Simulation summary

BaMnNiAs2 in I-4m2 was studied in r2SCAN, where its saturation magnetic polarisation Js equals 0.33 T and its spin polarization of the density of states at the Fermi level equals 99 %.
tetragonal TiRhIrGe (titanium rhodium iridium germanide) in No. 119 was studied in r2SCAN, where its optical dielectric constant (real part, 633 nm) equals 17 and its imaginary part of the dielectric function at 633 nm equals 25.
C11H11AgN2O3S in P-1 was studied in r2SCAN+rVV10, where its elastic constant C44 equals 6.9 GPa, its elastic constant C55 equals 7.6 GPa, its elastic constant C66 equals 8.0 GPa, its elastic constant C14 equals 3.5 GPa, its elastic constant C15 equals -0.6 GPa and its elastic constant C16 equals 2.3 GPa.
Within r2SCAN, monoclinic La₂ScAlO₆ (lanthanum scandium aluminum oxide) in No. 14 is found to have an electron mass parallel to the b-axis of 3.4 m_0, an electron effective mass in a direction tilted 3 degrees from the perpendicular to the ab plane of 4.2 m_0 and a me* at 3° from a of 6.0 m_0.
Within r2SCAN, tetragonal intermetallic MgWIr₂ in No. 123 is found to have a bulk elastic modulus of 210 GPa.
Within r2SCAN, monoclinic ZnMnN (zinc manganese nitride) in No. 8 is found to have a calculated E_gap of 0.0 eV.
Within r2SCAN, rhombohedral intermetallic Y₆Al₇ in No. 166 is found to have a ΔHf of -0.4 eV/atom.
MgZn4Se5 in P3m1 was studied in r2SCAN, where its rate of change of the band gap with pressure equals 64.7 meV/GPa, its calculated dE_g/d ln V equals -3.95 eV, its calculated slope of the minimum direct gap vs. ln(V/V0) equals -3.95 eV and its bulk modulus B equals 61.1 GPa.
Within HSE06, monoclinic BaAsSe₃ in No. 14 is found to have a calculated minimum direct energy gap of 2.55 eV and a calculated band-gap energy (incl. SOC) of 2.40 eV.
Within r2SCAN, tetragonal intermetallic Mn₂Fe in No. 139 is found to have a volume per atom of 14 Å^3/atom.
Within r2SCAN, rhombohedral Li₈PtO₆ (lithium platinum oxide) in No. 148 is found to have a Vzz at the O nucleus of 12.1 ×10²¹ V/m², an O-site field-gradient asymmetry parameter of 0.09, a magnitude of the O quadrupole coupling constant of 7.47 MHz and a highest NQR transition frequency for O of 2.24 MHz.
Within HSE06, rhombohedral Cs₃In₂Cl₉ (cesium indium chloride) in No. 167 is found to have a calculated E_gap of 4.9 eV.
hexagonal Bi₂V₃S₆ (bismuth vanadium sulfide) in No. 193 was studied in r2SCAN, where its number of electrons in occupied 3p states per S atom equals 4.5 and its occupied S 3p band center relative to the Fermi level equals -3.79 eV.
Within r2SCAN, monoclinic FeTa₂Se₄ (iron tantalum selenide) in No. 12 is found to have a rigidity modulus of 47.6 GPa, an elastic modulus (E) of 121 GPa, a Poisson's ratio of 0.27, a ρ of 8.87 g/cm³, a bulk modulus B of 84.3 GPa and a universal anisotropy index (5G_V/GR + KV/KR − 6) of 0.72.
orthorhombic intermetallic ZrTa₅ in No. 65 was studied in r2SCAN, where its number of electrons in occupied 4d states per Zr atom equals 3.2, its occupied Zr 4d band center relative to the Fermi level equals -1.57 eV, its number of electrons in occupied 5d states per Ta atom equals 4.0 and its occupied Ta 5d band center relative to the Fermi level equals -1.63 eV.
Within r2SCAN+U+rVV10, monoclinic MnOAt₂ in No. 12 is found to have a transport spin polarisation of 2 %.
Within r2SCAN+U, NiRhBO5 in P-1 is found to have a logarithmic volume derivative of the magnetic moment of 1.26 and a bulk modulus B of 166 GPa.
monoclinic KAgBr₄ (potassium silver bromide) in No. 15 was studied in r2SCAN+rVV10, where its splitting of the top two valence bands equals 0.00 eV.
Within r2SCAN, monoclinic Ag₅Al₂F₁₂ (silver aluminum fluoride) in No. 12 is found to have a volume per atom of 14 Å^3/atom.
monoclinic ordered ScTa₀.₅Nb₀.₅C₂ in No. 10 was studied in r2SCAN, where its mean atoms-in-molecules (AIM) charge on Sc equals 1.72 e, its mean atoms-in-molecules (AIM) charge on Ta equals 2.10 e, its mean atoms-in-molecules (AIM) charge on Nb equals 1.95 e and its mean atoms-in-molecules (AIM) charge on C equals -1.87 e.
tetragonal Tl₄SeCl₂ in No. 122 was studied in r2SCAN+rVV10, where its magnitude of the Cl quadrupole coupling constant equals 2.37 MHz and its highest NQR transition frequency for Cl equals 1.27 MHz.
Within r2SCAN shifted to the HSE06 gap, Tl3AgBe2F8 in P-3m1 is found to have a refractive index in the long-wavelength limit of 1.74, an electronic part of the relative permittivity (εel) of 3.01, a n(589 nm) of 1.76, a birefringence Δn at long wavelengths of 0.008, a birefringence at 589 nm of 0.010 and a νd of 36.
Within r2SCAN, tetragonal CeCuOSe in No. 129 is found to have a shortest Ce–O distance of 2.35 angstrom and a shortest Cu–Se distance of 2.50 angstrom.
Within r2SCAN, monoclinic Sr₂Cu₂HfS₅ (strontium copper hafnium sulfide) in No. 12 is found to have an elastic constant C46 of 8.5 GPa.